Ti3CoS6 (R3), R3 atomic arrangement with 55% mixed pairs | GGA-PBEsol | net spin moment 0.20 μB per atom; vs measured: Ti3CoS6 (phase not stated): saturation moment per atom = 0.05 μB (saturation moment, per intercalated metal atom)
Co2PtPd (P4/nmm) | GGA-PBEsol | net spin moment 1.08 μB per atom
MoAu5 (P2/m), -0.8% (001) biaxial strain | HISS | net spin moment 0.00 μB per atom
nickel (Pm-3n) | LDA | net spin moment 0.54 μB per atom; vs measured: Ni (fcc, Fm-3m): saturation moment per atom = 0.61 μB (298 K)